compound & symmetry & case & theory & remark & result \\
\hline
amorphous In-Ga oxide (In:Ga = 1:2) & - & O atom (neighbours Ga at 1.83 Å (which has 4 O), Ga at 1.86 Å (4 O), Ga at 1.94 Å (3 O); 3.0 Å from the defect) at an O vacancy (charge 0; the missing O was bonded to 1 In and 2 Ga; nearest metals Ga at 1.6 Å, Ga at 1.7 Å, In at 2.2 Å, In at 3.3 Å and Ga at 3.5 Å) & LAK on r2SCAN geometries & such values missed their lab check; a learned potential made the glass & C_Q(¹⁷O) 5.63 MHz; EFG asymmetry parameter η 0.43 \\
YAG (Y3Al5O12) & Ia-3d & Ga on Y's site, with the pure elements as reservoirs & r2SCAN with HSE06 band edges & not checked against measurements & energy of defect formation with the Fermi level at the gap centre 6.52 eV; favoured charge state with the Fermi energy at the middle of the band gap 0.00 e \\
a-InGaZnO₄ at a low density of 4.75 g/cm³ & - & O atom (bonded to 1 In, 1 Ga and 1 Zn; 3.66 Å from the defect) at interstitial H (charge -1; as a hydroxyl; nearest metals Ga at 2.3 Å, In at 2.6 Å, Zn at 3.0 Å, Ga at 3.1 Å and In at 3.1 Å) & r2SCAN meta-GGA & not checked against measurements; a learned potential made the glass; metals trap two of the electrons, and in HSE06 such forms are almost never as stable as charge +1; without the cell's charged background, about 0.2 eV higher per unit of positive charge; with the core hole its sign may differ & ΔEB(O 1s, initial state) with respect to the pristine-film O average -0.03 eV; initial-state O 1s core-level shift (CLS) from the same atom's binding energy in the pristine structure -0.13 eV \\
atomic C adsorbed on Ir(111) precovered with 3.9 CO per nm² & - & 1.03 nm² cell & rev-vdW-DF2 & this method missed its lab check on clean surfaces & ΔE_form (ref. CH₄(g) and H₂(g)) 1.55 eV; change in E_ads with respect to the pristine surface (positive = less strongly bound) 0.17 eV \\